Computed values

| formula | symmetry | system | theory | remark | result |
|---|---|---|---|---|---|
| CrB-type yttrium monosilicide | Cmcm, no. 63 | J ∥ [101̄] on (101), single crystal, Fuchs-Sondheimer-type diffuse surfaces with p = 0 | r2SCAN + a Boltzmann size-effect model | not checked against measurements; its bulk resistivity comes from a calculation that missed its lab check | thin-film resistivity at 295 K and 5 nm thickness 90.3 uOhm cm; thin-film resistivity at 295 K and 10 nm thickness 68.8 uOhm cm; thin-film resistivity at 295 K and 20 nm thickness 57.2 uOhm cm |
| hcp Ca | P63/mmc | (11-20) top surface, current in that plane and perpendicular to [0001], single crystal with fully diffuse surfaces | r2SCAN + a Boltzmann size-effect model | - | thin-film resistivity at 295 K and 5 nm thickness 27.8 uOhm cm; thin-film resistivity at 295 K and 10 nm thickness 19.0 uOhm cm; thin-film resistivity at 295 K and 20 nm thickness 14.0 uOhm cm |
| CaZn₅ | P6/mmm, no. 191 | J ∥ [112̄0] on (0001), single crystal, Fuchs-Sondheimer-type diffuse surfaces with p = 0 | r2SCAN + a Boltzmann size-effect model | not checked against measurements; its bulk resistivity comes from a calculation that missed its lab check | thin-film resistivity at 295 K and 5 nm thickness 19.6 uOhm cm; thin-film resistivity at 295 K and 10 nm thickness 17.1 uOhm cm; thin-film resistivity at 295 K and 20 nm thickness 15.7 uOhm cm |
| TaB (tantalum monoboride) | Cmcm, no. 63 | grain-boundary-free, perfectly rough surfaces (p = 0), orientationally averaged | RPBE + a Boltzmann size-effect model | not checked against measurements; its bulk resistivity comes from a calculation that missed its lab check | thin-film resistivity at 295 K and 5 nm thickness 23.8 uOhm cm; thin-film resistivity at 295 K and 10 nm thickness 17.2 uOhm cm; thin-film resistivity at 295 K and 20 nm thickness 13.5 uOhm cm; thin-film resistivity at 295 K and 50 nm thickness 11.2 uOhm cm |
| niobium tin carbide MAX phase | - | (101̄1) single crystal, in-plane transport perpendicular to [1̄21̄0], fully diffuse surface scattering (p = 0) | r2SCAN + a Boltzmann size-effect model | not checked against measurements; its bulk resistivity comes from a calculation that missed its lab check | thin-film resistivity at 295 K and 5 nm thickness 48.7 uOhm cm; thin-film resistivity at 295 K and 10 nm thickness 39.2 uOhm cm; thin-film resistivity at 295 K and 20 nm thickness 34.2 uOhm cm |
| Cu | Fm-3m | (110) top surface, current in that plane and perpendicular to [1-10], single crystal with fully diffuse surfaces | r2SCAN + a Boltzmann size-effect model | - | thin-film resistivity at 295 K and 5 nm thickness 9.11 uOhm cm; thin-film resistivity at 295 K and 10 nm thickness 5.59 uOhm cm; thin-film resistivity at 295 K and 20 nm thickness 3.65 uOhm cm |
| S-Al₂CuMg | - | grain-boundary-free, perfectly rough surfaces (p = 0), orientationally averaged | PBEsol + a Boltzmann size-effect model | not checked against measurements; its bulk resistivity comes from a calculation that missed its lab check | thin-film resistivity at 295 K and 5 nm thickness 17.5 uOhm cm; thin-film resistivity at 295 K and 10 nm thickness 12.1 uOhm cm; thin-film resistivity at 295 K and 20 nm thickness 9.12 uOhm cm; thin-film resistivity at 295 K and 50 nm thickness 7.17 uOhm cm |
| PtPb | P63/mmc | averaged over orientations, single crystal with fully diffuse surfaces | RPBE + a Boltzmann size-effect model | not checked against measurements; its bulk resistivity comes from a calculation that missed its lab check | thin-film resistivity at 295 K and 5 nm thickness 35.4 uOhm cm; thin-film resistivity at 295 K and 10 nm thickness 29.2 uOhm cm; thin-film resistivity at 295 K and 20 nm thickness 26.0 uOhm cm; thin-film resistivity at 295 K and 50 nm thickness 24.2 uOhm cm |
| RuSb | Pnma | (101) top surface, current along [010], single crystal with fully diffuse surfaces | r2SCAN + a Boltzmann size-effect model | not checked against measurements; its bulk resistivity comes from a calculation that missed its lab check | thin-film resistivity at 295 K and 5 nm thickness 41.2 uOhm cm; thin-film resistivity at 295 K and 10 nm thickness 38.3 uOhm cm; thin-film resistivity at 295 K and 20 nm thickness 36.9 uOhm cm |
| epsilon-NiIn | P6/mmm | (10-11) top surface, current in that plane and perpendicular to [-12-10], single crystal with fully diffuse surfaces | r2SCAN + a Boltzmann size-effect model | not checked against measurements; its bulk resistivity comes from a calculation that missed its lab check | thin-film resistivity at 295 K and 5 nm thickness 45.1 uOhm cm; thin-film resistivity at 295 K and 10 nm thickness 29.3 uOhm cm; thin-film resistivity at 295 K and 20 nm thickness 21.2 uOhm cm |
| SrAg₂Ge₂ | I4/mmm, no. 139 | (110) single crystal, in-plane transport perpendicular to [11̄1], fully diffuse surface scattering (p = 0) | r2SCAN + a Boltzmann size-effect model | not checked against measurements; its bulk resistivity comes from a calculation that missed its lab check | thin-film resistivity at 295 K and 5 nm thickness 30.0 uOhm cm; thin-film resistivity at 295 K and 10 nm thickness 22.1 uOhm cm; thin-film resistivity at 295 K and 20 nm thickness 17.8 uOhm cm |
| Cu3Ti-type Cu₃Sn | - | (100) surface on top, [001] current flow, single-crystal, purely diffuse surfaces, a the shorter of the a and b axes | r2SCAN + a Boltzmann size-effect model | not checked against measurements; its bulk resistivity comes from a calculation that missed its lab check | thin-film resistivity at 295 K and 5 nm thickness 13.1 uOhm cm; thin-film resistivity at 295 K and 10 nm thickness 10.4 uOhm cm; thin-film resistivity at 295 K and 20 nm thickness 8.84 uOhm cm |